Computed values

compound & symmetry & system & method & remark & result \\
\hline
B2 USb & - & - & PBEsol+SOC & - & net magnetic moment 1.26 μB per atom \\
C2H10BN & P21/c & at 3 GPa & DFT (LDA) & doubtful & hole mass (harmonic mean over directions) 2.720 m_e \\